Calculated properties

We ran MACE-MPA-0 (machine-learned potential) on AgFe2Ni4Pt [#123] and found that its formation energy is 0.0 eV per atom. We ran HSE06 on Ca2FN [#227] (remark: doubtful: it includes the strain energy of another functional's geometry) and found that its formation energy is -2.1 eV per atom. When BaHfPb2O6 [P4mm] is calculated with optPBE-vdW, the formation energy is -2.3 eV per atom. When PdS6Ti2 [#2] is calculated with rev-vdW-DF2, the formation energy is -1.0 eV per atom.